Simulation summary

When AuF₅Si₆ (Cmcm) is calculated with HSE06+D3(BJ) (remark: doubtful: it includes the strain energy of another functional's geometry), the heat of formation is -0.9 eV atom⁻¹.